DFT results

Task: estimate the DFT (r2SCAN) result for Pb_Mo at the (112) CTB in Mo [No. 229] (remark: not checked against measurements).
Answer: E_seg at the site nearest the fault plane, negative for binding -0.356 eV and ΔE_seg (most favorable site near the fault, negative = segregation favored) -0.360 eV

Task: estimate the ωB97X-D3(BJ) result for the gas-phase protolysis RhCp(CO)2 + HI → RhI(CO)2 + CpH.
Answer: entropy change of the reaction at 298 K and 1 bar 32.2 J/(mol K) and change in zero-point energy on reaction 9.2 kJ/mol

Q: What does PBEsol ΔSCF on r2SCAN+rVV10 geometries give for an In atom (bonded to 3 C, and to O of the surface) of intact adsorbed InMe3 on hydroxylated m-HfO2(-111) with terminal and bridging OH coverages of 2.3 and 2.3 nm⁻² (adsorbed at an areal density of 0.76/nm²) (remark: its lab check passed, but had no case like this; its calibration, in a metal, may not carry over)?
A: The indium 3d5/2 ionisation energy referred to the adsorbate-free surface's vacuum level after calibration against a single measured line is 449.33 eV.

Task: estimate the ωB97M-V//ωB97X-D3(BJ) result for the gas-phase dissociation PMe2Ph⁺ → PMe2 + Ph⁺ (remark: not checked against measurements).
Answer: fragmentation energy at 0 K 4.23 eV

Q: What does r2SCAN+rVV10 give for the reaction B2H6(g) → BH3* + BH3(g) (dissociative adsorption) at the two atoms of one dimer (bare Si and bare Si) on otherwise Br-covered Si(001) with a (2×1) reconstruction (lateral cell area of 2.36 nm²) (remark: the saddle covers only part of the step)?
A: The zero-point energy correction to the activation energy from the adsorbed state is -0.06 eV and the ZPE correction to the transition state energy, referenced to the separated reactants is -0.03 eV.

Q: What does ωB97X-D3(BJ) give for gaseous AgBr (name: silver monobromide)?
A: The distance between the silver and bromine atoms is 2.406 Å.

Task: estimate the r2SCAN+rVV10 with HSE06 band edges + a polaron self-interaction correction result for Y_B in h-BN [No. 194] (best-case growth conditions for incorporation, μ_Y = -1.69 eV and μ_B = -0.42 eV with the elemental standard states as zero) (remark: not converged with the cell's size; not checked against measurements).
Answer: charge-state +1 formation energy (EF at the VB maximum) 3.37 eV

Q: What does r2SCAN+rVV10 give for HfCl4 adsorbed on a full inhibitor layer of acetylacetone (enol) (bound by Hacac + OH* → C5H7O2* + H2O; 3.1 per nm²), less one molecule per cell, on a-Ta2O5 with a surface OH coverage of 4.7 per nm² (slab cell with a surface area of 1.27 nm²) (remark: one patch of a glass that a learned potential made; the slab has a lower form)?
A: The shortest Cl–H distance between the molecule and the surface (Cl in the molecule, H in the surface) is 2.04 Å, the shortest Hf–O distance between the molecule and the surface (Hf in the molecule, O in the surface) is 2.24 Å, the nearest-neighbour distance from the molecule's Hf to inhibitor O is 2.06 Å, the precursor Hf height relative to the top of the undisturbed layer (highest heavy atom) is -1.8 Å and the net Bader charge of the adsorbed molecule is -0.15 e.

Task: estimate the DFT-PBEsol result for a single Mo adatom on Cu(111) with 0.25 ML In substituted into the top layer (remark: not checked against measurements; functionals disagree on its spin; the added element's arrangement is assumed).
Answer: lowest hopping diffusion barrier 0.571 eV and energy barrier for the exchange mechanism with a surface atom 0.923 eV

Task: estimate the ωB97M-V//ωB97X-D3(BJ) result for gaseous ZrMe2 (name: dimethylzirconium).
Answer: Zr-centred 5s character of the orbital holding the additional electron in the structurally relaxed anion 57 %, Zr-centred 4d character of the orbital holding the additional electron in the structurally relaxed anion 28 %, weight of the relaxed anion's excess-electron orbital outside the span of the occupied free-atom shells 12 % and root-mean-square radius of the excess electron's orbital at the optimized anion geometry 2.6 Å

Q: What does DD-RSH-CAM give for Hf on Al's site in YAl3N4 [Cm] (an ordered alloy, on the 2a site with 4 N neighbours at a mean 1.95 Å) (remark: this method missed its lab check on levels)?
A: The ZPL energy for hole capture by the 0 charge state is 4.11 eV, the E_rel (h⁺ capture at q = 0) is 0.95 eV, the mean phonon energy ħω for hole capture at q = 0 is 65 meV, the lower bound on the Huang–Rhys factor S for hole capture in charge state 0 is 14.7, the ΔEb (classical, nonradiative hole capture, q = 0) is 2.62 eV and the vertical emission energy for radiative hole capture by the 0 state is 3.16 eV.

Task: estimate the PBEsol + Boltzmann transport with a constant mean free path result for tetragonal WSi2 [No. 139] (after r2SCAN structural relaxation) (remark: the same calculation in r2SCAN missed its lab check).
Answer: low-field ordinary Hall constant at 295 K for a field applied along the a direction (positive if hole-like) -10.7 ×10⁻¹⁰ m³/C, 295 K low-field ordinary Hall coefficient (B along c, electrons negative, holes positive) 29.6 ×10⁻¹⁰ m³/C and direction-averaged ordinary low-field Hall coefficient RH at 295 K (negative for electrons) 2.74 ×10⁻¹⁰ m³/C

Q: What does LAK give for BaPb3-type Al3Y (after r2SCAN structural relaxation)?
A: The resistivity–mean free path product for transport along a, constant-λ approximation is 20.1 ×10⁻¹⁶ Ω m², the (ρ₀λ)_c, constant mean free path is 17.9 ×10⁻¹⁶ Ω m² and the ρ0λ from the directionally averaged conductivity in the constant-mean-free-path approximation is 19.3 ×10⁻¹⁶ Ω m².

Task: estimate the optB88-vdW//rev-vdW-DF2 result for Si3H8(ads) → SiH3SiHSiH3(ads) + H(ads) on hexagonal MoSi2(10-11) (Si termination) (remark: the same calculation in rev-vdW-DF2 missed its lab check; the saddle is mainly another motion than the bond's breaking).
Answer: activation barrier relative to the adsorbed reactant 0.22 eV and transition-state energy relative to the gas-phase reactant -0.41 eV

Task: estimate the harmonic transition-state theory on rev-vdW-DF2 result for the reaction Ir(cod)(Cp)* → Ir(cod)* + (Cp)* on Ir(211) (cod: 1,5-cyclooctadiene) (remark: this method missed its lab check on barriers; the path may rise further; only an estimate, as no saddle converged).
Answer: decadic logarithm of the forward rate coefficient in s⁻¹ at 200 °C 7.0, decadic logarithm of the forward rate coefficient in s⁻¹ at 300 °C 8.0, decadic logarithm of the forward rate coefficient in s⁻¹ at 400 °C 8.7, log10 of the reverse rate constant in s⁻¹ at 300 °C, per site at unit coverages -24.6 and base-10 logarithm of the reactive sticking coefficient at 300 °C 0.0

Task: estimate the r2SCAN on r2SCAN+rVV10 geometries result for a slab model of the tetragonal Hf0.5Zr0.5O2 (110) surface (P42/nmc, free-standing, 6 cation layers) (hkl for a 3.6 × 3.6 × 5.2 Å cell, Hf/Zr planes alternating, +1 O (peroxide) per face per 26 Å²) (remark: not checked against measurements).
Answer: bulk energy of the parent phase with respect to monoclinic P21/c bulk 114.1 meV per cation